Simulation summary

Calculations on the (100) monoclinic Ta4Mo3 surface (C2/m) (5.1 Å film) with vdW-DF3-opt1 yield an electron work function of 4.4 eV.

Calculations on the (001) tetragonal AuCu3Al2 surface (I41/amd) (17.2 Å film) with BLYP yield an electron work function of 3.9 eV.

Calculations on the (001) surface of Pb2SnS3 (Immm) (6.2 Å film) with DFT-LDA (remark: doubtful) yield an electron work function of 4.1 eV.

With HSE06 hybrid DFT, we obtain for the (10-10) trigonal SrMgAg2In2 surface (P-3m1) (12.3 Å film) an electron work function of 4.1 eV.

Calculations on the (110) cubic VCr2Mn surface (F-43m) (10.0 Å film) with WC (remark: doubtful: the run may have ended in a false, metastable or unconverged electronic or spin state) yield an electron work function of 4.7 eV.

Calculations on the (100) surface of Y2Pt2Sn (P4/mbm) (7.6 Å film) with r2SCAN meta-GGA yield an electron work function of 3.4 eV.

Calculations on the (100) tetragonal Zr2Ni2Sn surface (P42/mnm) (14.0 Å film) with SOGGA yield an electron work function of 3.6 eV.

Calculations on the (11-20) surface of RuCoNi2 (R-3m) (7.6 Å film) with PBEsol+SOC yield an electron work function of 4.6 eV.

Calculations on the (010) orthorhombic Ag2Cu7Al3 surface (Imm2) (16.6 Å film) with DFT (PBEsol) yield an electron work function of 4.5 eV.

Calculations on the (001) tetragonal NaPoSe2 surface (I41/amd) (11.9 Å film) with r2SCAN meta-GGA (remark: doubtful) yield an electron work function of 4.4 eV.

With HSE06 hybrid DFT, we obtain for the (100) monoclinic Ca2Au2Al surface (C2/c) (19.7 Å film) an electron work function of 2.7 eV.

Calculations on the (010) surface of Ca3Ir2Ge4 (C2/m) (6.4 Å film) with DFT (PBEsol) yield an electron work function of 3.9 eV.